Mo (Im-3m) by PW91 -> density of states N(E) averaged over approximately E_F ± 0.2 eV 0.641 states/eV per atom, mean Fermi speed 7.836 10⁵ m/s
CaAu2Cd, (110) film, about 7 Å thick, with Mg for the outermost Ca by WC -> theoretical energy gap 0.00 eV
cubic Ga1 Mo4 S8(001) (F-43m, No. 216), slab thickness = 4.8 Å by r2SCAN+D3(BJ)-ATM -> net spin moment 0.08 μB/atom
matlockite-type BiOI, atomically thin sheet, 3-layer by r2SCAN+D3(BJ) -> valence band maximum below the vacuum level 6.58 eV
β-GaAlO3 (C2/m, No. 12) by SevenNet-l3i5 (machine-learned potential) -> atomic volume 10.2 Å³/atom
monoclinic Si4 Ti1 V1 (P2/c, No. 13) by DFT-PBE -> minimum interatomic distance 2.470 angstrom
orthorhombic Cd1 F4 Zn1(010) (Cmmm, No. 65), slab thickness = 14.0 Å by DFT-r2SCAN (remark: doubtful: it includes the strain energy of another functional's geometry) -> surface energy 0.50 J/m^2
tetragonal Ge2 Pb1 Si1 (P-4m2, No. 115), Ga dopant on a Si site, x_Ga = 25% by DFT-PBEsol -> length of lattice vector a 4.160 angstrom, lattice parameter c 6.037 angstrom, avg. dopant–NN distance (4 neighbors) 2.466 angstrom, change in average atomic volume 0.898 %